We ran DFT-r2SCAN on Ca1 Li1 N1(011) (Pnma, No. 62) and found that its surface energy is 0.8 J/m². When B20 CoSi(210) (treated as non-magnetic) is calculated with DFT-r2SCAN, the surface energy is 2.2 J/m².